Simulation summary

hafnium zirconium oxide HfZrO4 [Pc], complex of a Sr atom occupying a Hf lattice site and a missing O atom, polar orthorhombic phase, Hf and Zr in alternate (001) planes, charge 0, on the O site with 2 Hf at 2.04 to 2.13 Å and 1 Zr at 2.17 Å, atom: Zr with 6 O at 2.01 to 2.18 Å, 2.4 Å from the defect
functional: r2SCAN meta-GGA
ground-state partial charge on zirconium from Bader analysis: 2.61 e
Zr Bader charge variation ΔQ with respect to the perfect lattice: -0.06 e

hydroxylated monoclinic ZrO2(-111) surface (4.5 bridging OH/nm²), surface Zr atom (bonded to 6 O, and to F of the adsorbate; 1.5 Å below the adsorbate-free surface's top heavy atom; one of 2 alike) beside intact adsorbed WF6, surface coverage 0.75 nm⁻²
functional: r2SCAN on r2SCAN+rVV10 geometries
remark: a bond of the surface opens
Bader effective charge of zirconium in the ground state: 2.69 e
q_Bader(Zr) with the core hole (hole charge included): 2.75 e
range of initial-state Zr 3d5/2 core-level shifts among like atoms (max − min): 0.06 eV

Zr adatom on free-standing O-doped 1H-MoTe2 monolayer (one upper-face Te replaced by O), initial adsorption site, atom arriving from below
functional: r2SCAN+rVV10
QB(Zr): 1.02 e
Hirshfeld spin moment of Zr: 1.85 μB
total spin magnetic moment: 4 μB
shortest Zr-Te distance: 2.77 Å

single interstitial Zr atom in a-Ta39Al14N47, largest-void insertion with ionic relaxation, mean of the per-site values
functional: r2SCAN meta-GGA
remark: a learned potential made the glass
Bader charge of Zr at rest: 1.93 e
Bader volume of Zr at its equilibrium site: 12.2 Å3
local magnetic moment of Zr in the relaxed position: 0 μB
distance from Zr to its nearest neighbor at rest: 2.14 Å